Computed values

Within r2SCAN, cubic Ca3Ni4Si4 [I-43m, cubic] is found to have a mean Bader basin volume (Ca) of 13.3 Å³, a mean Bader basin volume (Ni) of 15.6 Å³ and a mean Bader basin volume (Si) of 20.2 Å³.
TiTaMoMn [F-43m] was studied in r2SCAN, where its mean Bader basin volume (Ti) equals 10.2 Å³, its mean Bader basin volume (Ta) equals 16.9 Å³, its mean Bader basin volume (Mo) equals 19.6 Å³ and its mean Bader basin volume (Mn) equals 15.2 Å³.